Simulation summary

With HISS, we obtain for a sheet of Ag2RuBr6 [R-3, No. 148] (2-layer stack) an electron affinity of 5.92 eV.

With PBEsol, we obtain for the (110) surface of NaAlF4 [Cmcm] (3.5 Å film) an electron affinity of 2.13 eV.

With HSE06, we obtain for the (100) face of KP [P212121, No. 19] (film 6.0 angstroms in thickness) an electron affinity of 1.50 eV.

With HISS, we obtain for the (001) face of CaZnAs [C2/m, No. 12] (film 12.7 angstroms in thickness) an electron affinity of 2.30 eV.

Calculations on the (001) surface of K2TlCl3 [Immm] (13.3 Å film) with r²SCAN+D3(BJ)-ATM yield an electron affinity of 0.92 eV.

With PBEsol, we obtain for the (11-20) face of Ba2TlPCl2 [P-6m2, No. 187] (film 4.4 angstroms in thickness) an electron affinity of 2.45 eV.

Calculations on the (010) face of CdHg2S3 [Imm2, No. 44] (film 12.4 angstroms in thickness) with r2SCAN yield an electron affinity of 5.00 eV.

With PBEsol, we obtain for the (100) face of CuHg2BS4 [I-4, No. 82] (film 13.6 angstroms in thickness) an electron affinity of 5.20 eV.

With HISS+SOC, we obtain for the (010) surface of Ca2CdSb2 [Pnma] (9.2 Å film) an electron affinity of 3.22 eV.

With HISS, we obtain for a sheet of PtS2Cl2 [C2/m, No. 12] (number of layers: 1) an electron affinity of 6.04 eV.

Calculations on a sheet of MoSSe [R3m, No. 160] (2-layer stack) with HSE06+D3 (remark: doubtful) yield an electron affinity of 3.51 eV.

With r2SCAN, we obtain for the (110) face of Cs3BAs2 [C2/c, No. 15] (film 6.7 angstroms in thickness) an electron affinity of 0.97 eV.

Calculations on the (100) surface of LuCuAs2 [P4/nmm] (3.8 Å film) with HSE03 (remark: doubtful) yield an electron affinity of 4.36 eV.

Calculations on the (11-20) face of SrBeSbH [P3m1, No. 156] (film 16.8 angstroms in thickness) with HISS+SOC yield an electron affinity of 2.84 eV.

Calculations on the (11-20) face of ordered BaS0.25Se0.75 [R-3m, No. 166] (film 6.9 angstroms in thickness) with PBEsol yield an electron affinity of 2.45 eV.

Calculations on the (110) surface of Ba3Pd2Ge4 [C2/m] (4.0 Å film) with r2SCAN yield an electron affinity of 2.56 eV.

Calculations on the (010) face of AgInSTe [Cc, No. 9] (film 4.3 angstroms in thickness) with r2SCAN yield an electron affinity of 3.73 eV.

With HSE06, we obtain for the (11-20) surface of InAl4As4Sb [R3m] (4.1 Å film) an electron affinity of 3.47 eV.

Calculations on the (100) face of ordered InP0.25As0.75 [Pmn21, No. 31] (film 8.5 angstroms in thickness) with HSE06 yield an electron affinity of 3.80 eV.

With HSE06, we obtain for the (110) face of post-perovskite CaSnO3 (film 9.0 angstroms in thickness) an electron affinity of 3.49 eV.

With r2SCAN, we obtain for the (010) face of K2HgTe2 [C2/m, No. 12] (film 10.6 angstroms in thickness) an electron affinity of 2.75 eV.

Calculations on the (110) face of SrYAgSSe2 [Cmcm, No. 63] (film 3.9 angstroms in thickness) with MS1 yield an electron affinity of 3.21 eV.

With PBEsol, we obtain for the (100) face of TiSiO4 [P-421m, No. 113] (film 6.6 angstroms in thickness) an electron affinity of 5.53 eV.

With r²SCAN+D3(BJ)-ATM, we obtain for a sheet of AsSe2 an electron affinity of 4.09 eV.